First-principles data

Within DFT (PBEsol), Fe8CrGe3 [#2] (middle pair) is found to have a shortest Cr···Cr pair distance d_min of 3.504 Å.